First-principles data

Within BEEF-vdW, intermetallic NpSn3 (P4/mmm, #123) is found to have a magnetic moment per atom of 0.00 μ_B/atom.